Crystal  Symmetry  Case  Method  Remark  Result
decomposition of surface-bound SiHCl to surface-bound SiCl and hydrogen adatom on Mo(111)  -  -  harmonic transition-state theory on RPBE//rev-vdW-DF2  only an estimate, as no saddle converged; a reactant or product has no intact minimum  log10 of the reverse rate coefficient in s⁻¹ per surface site at 300 °C, for unit coverages of the reacting species 3.2
4H-SiC  P63mc  Be on C's site, on the quasi-cubic site of C, net spin 0 μB at charge +4 and 1 μB at charge +3  HISS  it has rearranged away from the named sites; an unsure charge correction; such barriers missed their lab check, and real ones can be far lower  Marcus electron-capture barrier, q = +4 1.95 eV; classical thermal barrier for hole capture from the 1D configuration-coordinate model, starting charge state +3 0.13 eV; non-radiative hole-capture barrier by Marcus theory, starting from charge state +3 0.12 eV
w-AlN with Be at 18.8% of the metal sites and charge-balancing vacancies at 6.25% of the N sites  -  fully relaxed, single Al39Be9N45 SQS  r2SCAN+rVV10  -  longitudinal wave velocity along the c axis at constant electric displacement 10.75 km s⁻¹
monoclinic ZnGaInO4  P2/m  zinc-on-gallium antisite (Zn_Ga), Ga and Zn ordered in rows, charge +1, spin 1, about Cs symmetry, nucleus: In with 6 O at 2.16 to 2.23 Å, 4.68 Å from the atom with the most spin  HSE  -  e²Qq/h of ¹¹⁵In 195 MHz; asymmetry of the EFG tensor 0.45; N↑ − N↓ in the atom's Voronoi cell -0.001 electrons; local s-channel spin population (PAW-sphere projection) -0.001 electrons; d-orbital spin population in the atom's PAW sphere 0.001 electrons
gaseous SiClI2  -  name: chlorodiiodosilyl radical  binary-encounter-Bethe (BEB) theory on Hartree-Fock orbitals with an ωB97M-V threshold  not checked against measurements  total electron-impact ionization cross section at the peak 16.1 Å²; electron energy at the peak of the ionisation cross section 58 eV
gas-phase dissociative ionization e⁻ + RhCp(N2) → Rh(N2) + Cp⁺ + 2 e⁻  -  -  B2GP-PLYP-D3(BJ)//ωB97X-D3(BJ)  not checked against measurements; a ground state's spin is unsure  thermodynamic energy threshold E_thr at 0 K 11.35 eV
α-quartz SiO2  -  beryllium dopant on a silicon site (Be_Si), net magnetization 1 μB (q = +1), 0 μB (q = 0)  r2SCAN + one-dimensional multiphonon theory with HSE06 coupling  the same atoms are lower as another defect; the spin is unsure; from an extrapolated curve; such values missed their lab check badly, and real capture can be far faster  direct multiphonon-emission cross section for valence-band hole capture at 300 K, q = 0 2.8e-17 cm²
the reaction SiClF2* → SiClF* + F* on Ni/Si-terminated NiSi(111)  -  -  RPBE//rev-vdW-DF2  not checked against measurements  reaction energy at infinite separation of the adsorbed species -0.32 eV
gaseous ZrCl2(OMe)2⁺  -  doublet, cation of: dichlorodimethoxozirconium  ωB97X-D3(BJ)  -  minimum Hirshfeld spin on an individual OCH₃ fragment 0.02; maximum Hirshfeld spin population on a single methoxide ligand 0.96
SiH2N(CH3)2* dissociation to N(CH3)2* + SiH2* on Si-terminated MoSi2(112) (tetragonal phase)  -  -  harmonic transition-state theory on r2SCAN+rVV10//rev-vdW-DF2  the same calculation in rev-vdW-DF2 missed its lab check on barriers  log10 of the forward rate constant in s⁻¹ at 200 °C 7.7; log10 of the forward rate constant in s⁻¹ at 300 °C 8.6; log10 of the forward rate constant in s⁻¹ at 400 °C 9.3; log10 of the reverse rate coefficient in s⁻¹ per surface site at 300 °C, for unit coverages of the reacting species 7.6
Cl-terminated Ge(111) with one Cl per top-layer Ge atom  -  etch step (*Ge)GeCl3 + HCl(g) → *GeH + GeCl4(g) (HCl breaking the last Ge-Ge back bond; once the site has reacted with 2 HCl), surface area of 1.25 nm² per cell  r2SCAN+rVV10  includes the strain of a crowded layer; its electronic state is in doubt; other bonds change too  Ge-Cl separation at the saddle point (bond formed in the reaction) 2.67 Å; Ge-H separation at the saddle point (bond formed in the reaction) 1.57 Å; interatomic Cl-H distance in the activated complex (bond cleaved by the reaction) 2.21 Å; Ge···Ge separation in the transition state, a bond that is broken 2.50 Å; ν_imag of the transition state (lower bound) 243 cm⁻¹
HfO2/SiO2 on Si(001) (model 2)  -  Si dangling bond (backed by two Si and one O) (charge -1; 0.2 Å into the Si from the Si/SiO2 interface at the channel's upper face; nearest its centre are Si at 0.0 Å, O at 1.7 Å and Si at 2.4 Å) in a stack  PBEsol on HSE06 geometries  atoms' shifts narrowly missed their lab check; one small model of the interface  initial-state Si 2p binding energy shift due to the defect, for a single atom 0.0 Å from the defect centre -1.11 eV; initial-state O 1s binding energy shift due to the defect, for a single atom 1.7 Å from the defect centre -0.73 eV; defect-induced initial-state Si 2p binding-energy shift averaged over 2 atoms 2.4 Å from the defect center -0.51 eV; initial-state Si 2p binding energy shift due to the defect, for a single atom 3.3 Å from the defect centre -0.40 eV; initial-state O 1s binding energy shift due to the defect, for a single atom 3.7 Å from the defect centre -0.25 eV; initial-state Si 2p binding energy shift due to the defect, for a single atom 3.7 Å from the defect centre -0.34 eV